1. tetragonal polymorph of HfO2 (P42/nmc) with 12.5% of its cations replaced by La, one cation plane normal to the polar phase's b axis being filled before the adjacent one is started, and 3.12% of its O sites left vacant to balance the charge, stress-free, Hf28La4O62 cell: GGA-PBEsol (remark: not checked against measurements; the tetragonal cell is distorted, and is tetragonal only on average) smallest pseudocubic lattice constant 5.127 Å, intermediate axis length of the pseudocubic unit cell 5.148 Å, length of the longest pseudocubic cell edge 5.155 Å
2. Ce-doped antipolar orthorhombic Pbca HfO2 with 12.5% of the cation sites occupied by Ce, clamped to the polar phase's (001) plane at 0% biaxial strain, in its own lowest orientation, one quasi-random Hf28Ce4O64 cell: GGA-PBEsol (remark: not checked against measurements) smallest pseudocubic lattice constant 5.071 Å, intermediate axis length of the pseudocubic unit cell 5.090 Å, length of the longest pseudocubic cell edge 5.266 Å